DFT results

At the r²SCAN level, YbGa₄ [#139] shows a real part ε_1 of the complex permittivity for 633 nm light of 5.3 and an imaginary part of the dielectric function at 633 nm of 27.

At the r²SCAN level, Mg₂Au₄ZnGe [#166] shows a real part ε_1 of the complex permittivity for 633 nm light of -20 and an imaginary part of the dielectric function at 633 nm of 32.